Computed values

With r2SCAN, we obtain for tetragonal BaO$_{3}$Ti [P4mm, no. 99] (tetragonal perovskite structure, shear on the (010) plane in the [101] direction, all other stress components relaxed) (remark: in r2SCAN the structure is unstable, or nearly so, even before it's strained; the structure may change to another form before the highest stress; past the peak, where the crystal may have given way) a bond distance r_Ti–O (bond with the largest elongation, shear strain 36.8%) of 4.268 Å.